formula	symmetry	case	theory	remark	surface energy γ [J/m²]
Y2ScZn	P4mm	(110) surface, 12.1 Å film	WC	doubtful: it includes the strain energy of another functional's geometry	1.25
Al₃Ge₂La₃Rh(101̄0) surface	P6̄2m	film thickness 12.5 Å	DFT (PBEsol)	-	1.09
BeP2	C2/c	(001) surface, 3.7 Å film	DFT (PBEsol)	-	1.46
Ba₂NiPt(112̄0) surface	R3m	film thickness 8.6 Å	HSE06 hybrid DFT	doubtful: it includes the strain energy of another functional's geometry	0.45
WMo3Ru4	P-6m2	(11-20) surface, 5.5 Å film	AM05	doubtful: it includes the strain energy of another functional's geometry	3.19
CsNaZnS2	C2/c	(100) surface, 10.0 Å film	DFT-LDA	doubtful: it includes the strain energy of another functional's geometry	0.53
CuNb₆Ni(100) surface	I4/mmm	film thickness 9.3 Å	r²SCAN+rVV10	-	2.48
CoFeMnTi(110) surface	F4̄3m	film thickness 6.1 Å	vdW-DF-C09	doubtful: it includes the strain energy of another functional's geometry	3.12
VMo	Pm-3m	(110) surface, 8.6 Å film	r²SCAN+rVV10	doubtful: it includes the strain energy of another functional's geometry	3.15
Al₃CoNiRh(110) surface	P4mm	film thickness 6.2 Å	r2SCAN meta-GGA	doubtful: it includes the strain energy of another functional's geometry	2.01
AlAs₃In₅Sb₃(010) surface	Amm2	film thickness 8.6 Å	r2SCAN meta-GGA	doubtful: it includes the strain energy of another functional's geometry	0.33
O₂RbSb(001) surface	C2/c	film thickness 4.7 Å	DFT (PBEsol)	-	0.27